A 2D form of Zr2Sn3S3Se7 (space group Cm) (2-layer) was studied in BEEF-vdW (remark: doubtful), where its EA equals 6.18 eV.

A sheet of MnS6F2 (space group C2/m) (1 layer) was studied in r²SCAN+D3(BJ) (remark: not the ground state), where its EA equals 4.05 eV.

The (010) surface of InGaB2As4 (space group P1) (7.4 Å film) was studied in HISS, where its EA equals 4.30 eV.

Within MVS, a 2D form of CrI3 (space group R-3) (1-layer slab) is found to have an EA of 5.18 eV.

Within HSE06 hybrid DFT, Cs2TlVSe4(100) surface (space group I-42m) (film 4.2 angstroms in thickness) is found to have an EA of 2.95 eV.

Within HSEsol, a (11-20) film of Sr2AsI (about 9 Å thick (on the ordered crystal's own axes), with Sb for the outermost As) is found to have an EA of 2.47 eV.

RaBe2P2(100) surface (space group I4/mmm) (film 9.4 angstroms in thickness) was studied in r2SCAN meta-GGA, where its EA equals 3.46 eV.

SrGeF6(001) surface (space group Fm-3m) (film 12.6 angstroms in thickness) was studied in r²SCAN+rVV10, where its EA equals 2.37 eV.

Within rSCAN, the (11-20) surface of CuH (space group P63mc) (5.7 Å film) is found to have an EA of 3.38 eV.

Within r2SCAN meta-GGA, TaNbO5(010) surface (space group P21/m) (film 9.6 angstroms in thickness) is found to have an EA of 3.97 eV.

Within r²SCAN+rVV10+SOC, CaPtH4(100) surface (space group Immm) (film 11.6 angstroms in thickness) is found to have an EA of 3.67 eV.

Within r2SCAN meta-GGA, a 2D form of Bi2Sb2Te3Se3 (remark: doubtful) is found to have an EA of 4.82 eV.